Calculations on the (001) facet of PdCu2 (I4/mmm) (t_film = 13.4 Å) with DFT-HSE06 yield a WF of 4.27 eV.
With DFT (LDA), we obtain for the (110) facet of manganese mononitride (MnN) (I4/m) (t_film = 15.8 Å) a WF of 5.65 eV.
Calculations on the (110) facet of Ta5Mo4Co (P4/mmm) (t_film = 9.0 Å) with DFT-HSE06 yield a WF of 4.79 eV.
With DFT-HSE06, we obtain for the (100) facet of CeNi2P2 (I4/mmm) (t_film = 5.8 Å) (remark: doubtful) a WF of 3.61 eV.
Calculations on the (100) facet of Sn2Si3C2Ge3 (I-4m2) (t_film = 7.5 Å) with DFT-HSE06 (remark: doubtful: the cells may differ in a second way, such as a distortion that only some of them made, so their differences needn't come from the stated change) yield a WF of 4.93 eV.
With DFT-PBEsol, we obtain for the (110) surface of FeRh2In (Fm-3m) (8.7 Å film) a WF of 4.62 eV.
Calculations on a (101)-oriented slab of Zr3Fe2Au (thickness: approx. 9 Å, indexing: ordered cell) with DFT-PBEsol yield a WF of 3.90 eV.
With DFT-HSE06, we obtain for the (010) facet of Y3CoTe (P2_1/m) (t_film = 9.7 Å) a WF of 3.02 eV.
Calculations on the (0001) facet of Ag3Zn3Al (P6_3/m) (t_film = 6.7 Å) with DFT-HSE06 yield a WF of 4.56 eV.
Calculations on the (10-10) facet of Ca3CuIn3Si2 (P-62m) (t_film = 18.7 Å) with HSE03 (remark: doubtful) yield a WF of 3.12 eV.
Calculations on the (100) surface of YNbSi (P4/nmm) (9.9 Å film) with SOGGA yield a WF of 3.58 eV.
With DFT (LDA), we obtain for the (110) facet of Ti2Ni2AlBi (I-42d) (t_film = 4.1 Å) a WF of 4.26 eV.
Calculations on the (11-20) surface of SrCoGe2 (R-3m) (8.0 Å film) with DFT-r2SCAN (remark: doubtful) yield a WF of 3.44 eV.
With DFT-r2SCAN, we obtain for the (001) facet of NbPtSi (Pnma) (t_film = 14.7 Å) a WF of 4.52 eV.
Calculations on the (100) facet of ZrTiPd (P4/nmm) (t_film = 7.9 Å) with r2SCAN+rVV10 yield a WF of 3.72 eV.
Calculations on the (100) facet of Mg3Ru (I4/mmm) (t_film = 8.2 Å) with HISS yield a WF of 3.40 eV.